Calculations on a neutral Bi vacancy in Mg2GaBiO6 in R3 (40-atom cell) with rMS-RPBEl yield a net spin magnetization integrated over the cell of 5.001 Bohr magnetons and a maximum spin magnetic moment on a single atom of 0.637 Bohr magnetons. With DFT-r2SCAN, we obtain for the neutral point defect Vac_{Zn} in Mg3ZnO4 in C2/m, #12 (32-atom cell) a net spin magnetization integrated over the cell of 2 Bohr magnetons and a maximum spin magnetic moment on a single atom of 0.292 Bohr magnetons. With DFT-PBEsol, we obtain for Hf substituting for Ti in ilmenite NiTiO3 in R-3 (1 in 8) (remark: not the ground state) a net spin magnetization integrated over the cell of 16 Bohr magnetons and a maximum spin magnetic moment on a single atom of 1.517 Bohr magnetons. With vdW-DF-cx, we obtain for the point defect Ge_{N} (site 2 of 2) in wurtzite-derived zinc silicon nitride (1 in 16) a net spin magnetization integrated over the cell of 1 Bohr magnetons and a maximum spin magnetic moment on a single atom of 0.400 Bohr magnetons. Calculations on the point defect Mo_{Cd} in stannite Cu2CdGeTe4 (1 in 5) with DFT-r2SCAN (remark: doubtful: the moment doesn't fit the electron count, so bands are partly filled on this k-mesh) yield a net spin magnetization integrated over the cell of 1.5 Bohr magnetons and a maximum spin magnetic moment on a single atom of 1.119 Bohr magnetons. With vdW-DF-cx, we obtain for the point defect Cl_{S} in a sheet of Cu2VS4 (1 in 16) (remark: doubtful: the smearing may have much effect on the result) a net spin magnetization integrated over the cell of 0.006 Bohr magnetons and a maximum spin magnetic moment on a single atom of 0.001 Bohr magnetons. With DFT (LDA), we obtain for the point defect Ga_{C} (site 3 of 4) in AgC4NH3I in P-1, #2 (1 in 16) a net spin magnetization integrated over the cell of 1 Bohr magnetons and a maximum spin magnetic moment on a single atom of 0.214 Bohr magnetons. With WC, we obtain for N substituting for C (site 6 of 7) in Ti2Si5C7 in R3m (14.3% N) (remark: doubtful) a net spin magnetization integrated over the cell of 0.000 Bohr magnetons and a maximum spin magnetic moment on a single atom of 0.000 Bohr magnetons. With mTASK, we obtain for As substituting for Te in CsNaHgTe2 in C2/m (1 in 12) a net spin magnetization integrated over the cell of 1 Bohr magnetons and a maximum spin magnetic moment on a single atom of 0.409 Bohr magnetons. Calculations on the point defect Nb_{In} in cadmium indate in I41/amd, #141 (1 in 8) with DFT-r2SCAN (remark: doubtful: the moment doesn't fit the electron count, so bands are partly filled on this k-mesh) yield a net spin magnetization integrated over the cell of 1.18 Bohr magnetons and a maximum spin magnetic moment on a single atom of 0.576 Bohr magnetons. With rVV10, we obtain for the point defect Cu_{S} in sulfur trioxide in P21/c, #14 (12.5% Cu) (remark: doubtful: the cell isn't fully relaxed) a net spin magnetization integrated over the cell of 3 Bohr magnetons and a maximum spin magnetic moment on a single atom of 0.985 Bohr magnetons. With DFT (LDA), we obtain for Mg substituting for Tl in HgTl2SnI4 in C2/m (25% Mg) (remark: doubtful: the cells may differ in a second way, such as a distortion that only some of them made, so their differences needn't come from the stated change) a net spin magnetization integrated over the cell of 0.998 Bohr magnetons and a maximum spin magnetic moment on a single atom of 0.252 Bohr magnetons. With r2SCAN+rVV10, we obtain for Ba substituting for Y (site 2 of 3) in monoclinic Y2O3 in C2/m (1 in 12) a net spin magnetization integrated over the cell of 1 Bohr magnetons and a maximum spin magnetic moment on a single atom of 0.483 Bohr magnetons. Calculations on a neutral Sr vacancy in Sr2ZrTiO6 in I4/m (30-atom cell) with DFT-r2SCAN yield a net spin magnetization integrated over the cell of 1.997 Bohr magnetons and a maximum spin magnetic moment on a single atom of 0.150 Bohr magnetons. With DFT-r2SCAN, we obtain for the point defect Te_{Br} in ScBi2S4Br in C2/m, #12 (1 in 6) a net spin magnetization integrated over the cell of 1 Bohr magnetons and a maximum spin magnetic moment on a single atom of 0.684 Bohr magnetons. With EV93, we obtain for the neutral point defect Vac_{Cs} in CsKZnSn in Amm2, #38 (32-atom cell) a net spin magnetization integrated over the cell of 1.002 Bohr magnetons and a maximum spin magnetic moment on a single atom of 0.095 Bohr magnetons. With r2SCAN+rVV10, we obtain for the point defect F_{O} (site 6 of 7) in PbZr3O7 in P21/m, #11 (1 in 28) a net spin magnetization integrated over the cell of 1 Bohr magnetons and a maximum spin magnetic moment on a single atom of 0.099 Bohr magnetons. With DFT-PBEsol, we obtain for B substituting for Ge in Bi2Ge3O9 in P63/m (1 in 6) a net spin magnetization integrated over the cell of 0.987 Bohr magnetons and a maximum spin magnetic moment on a single atom of 0.273 Bohr magnetons. Calculations on the point defect P_{O} (next to 4 Y) in Y6MoO12 in R-3, #148 (1 in 36) with DFT-PBEsol yield a net spin magnetization integrated over the cell of 1 Bohr magnetons and a maximum spin magnetic moment on a single atom of 0.323 Bohr magnetons. With DFT-HSE06, we obtain for a neutral Ca-on-Zr antisite in CaZrF6 in Cmme (32-atom cell) a net spin magnetization integrated over the cell of 2 Bohr magnetons. With AM05, we obtain for the point defect Ni_{Mg} in B1 magnesium selenide (1 in 27) a net spin magnetization integrated over the cell of 2 Bohr magnetons and a maximum spin magnetic moment on a single atom of 1.237 Bohr magnetons. With DFT (LDA), we obtain for the point defect Si_{P} (site 2 of 2) in GaAl6P4As3 in Imm2, #44 (1 in 8) (remark: doubtful) a net spin magnetization integrated over the cell of 0.180 Bohr magnetons and a maximum spin magnetic moment on a single atom of 0.060 Bohr magnetons. With DFT-r2SCAN, we obtain for Se substituting for N in CN in Pnnm (1 in 32) a net spin magnetization integrated over the cell of 1 Bohr magnetons and a maximum spin magnetic moment on a single atom of 0.343 Bohr magnetons. Calculations on the neutral point defect Vac_{P} (site 2 of 4) in InGa6P4As3 in Cm, #8 (42-atom cell) with r2SCAN+D3(BJ) (remark: doubtful: the moment doesn't fit the electron count, so bands are partly filled on this k-mesh) yield a net spin magnetization integrated over the cell of 0.875 Bohr magnetons and a maximum spin magnetic moment on a single atom of 0.100 Bohr magnetons. Calculations on a neutral N vacancy in Ca3GeN3 in R-3 (28-atom cell) with DFT-r2SCAN yield a net spin magnetization integrated over the cell of 1 Bohr magnetons and a maximum spin magnetic moment on a single atom of 0.031 Bohr magnetons. With BEEF-vdW, we obtain for the point defect Cr_{In} (site 1 of 2) in epsilon-indium monoselenide (6.25% Cr) a net spin magnetization integrated over the cell of 2.99 Bohr magnetons and a maximum spin magnetic moment on a single atom of 3.192 Bohr magnetons. With DFT-PBEsol, we obtain for the neutral point defect Vac_{Ba} in NaBa3SbO6 in R-3c, #167 (44-atom cell) a net spin magnetization integrated over the cell of 2 Bohr magnetons and a maximum spin magnetic moment on a single atom of 0.119 Bohr magnetons. Calculations on the point defect Sn_{Al} (site 4 of 4) in InAl2PAs2 in P3m1, #156 (1 in 16) with DFT-r2SCAN (remark: doubtful: the moment doesn't fit the electron count, so bands are partly filled on this k-mesh) yield a net spin magnetization integrated over the cell of 0.556 Bohr magnetons and a maximum spin magnetic moment on a single atom of 0.085 Bohr magnetons. Calculations on the point defect Ge_{P} (site 5 of 5) in Ba2P7Br in P21/m, #11 (1 in 28) with TASK yield a net spin magnetization integrated over the cell of 1 Bohr magnetons and a maximum spin magnetic moment on a single atom of 0.172 Bohr magnetons. With DFT-r2SCAN, we obtain for the point defect Cr_{Mg} in magnesium aluminate in I41/amd, #141 (1 in 4) a net spin magnetization integrated over the cell of 4 Bohr magnetons and a maximum spin magnetic moment on a single atom of 3.660 Bohr magnetons. Calculations on the point defect Pt_{Be} in beryllium oxide in P42/mnm, #136 (3.12% Pt) with DFT-r2SCAN yield a net spin magnetization integrated over the cell of 2 Bohr magnetons and a maximum spin magnetic moment on a single atom of 1.075 Bohr magnetons. Calculations on the point defect Bi_{Te} (next to 3 Cd and 1 Zn) in Cd3ZnSeTe3 in Pmm2, #25 (1 in 12) with DFT-PBEsol (remark: doubtful) yield a net spin magnetization integrated over the cell of 0.157 Bohr magnetons and a maximum spin magnetic moment on a single atom of 0.023 Bohr magnetons.